{"compound": "α-cristobalite SiO2(101) with a surface F concentration of 4.9 × 10¹⁴ atoms/cm²", "system": "etch step (*O)SiF3 + HF(g) + NH3(g) → *OH + NH3(g) + SiF4(g) (HF breaking the last Si-O back bond, with NH3 as the proton's relay; once the site has reacted with 2 HF), 1.63 nm² cell", "method": "HSE06-D3(BJ)//r²SCAN+rVV10 with a CCSD(T) cluster correction", "remark": "r2SCAN+rVV10 missed its lab check on barriers; a barrierless path may exist; a higher saddle may lie on the way; the saddle covers only a later part of the step", "reaction barrier relative to the initial structure of the pathway [eV]": 0.46, "relative TS energy (separated reactants = 0) [eV]": -1.03, "overall barrier height (greatest energy of any state above any preceding one, desorption steps included) [eV]": 1.32}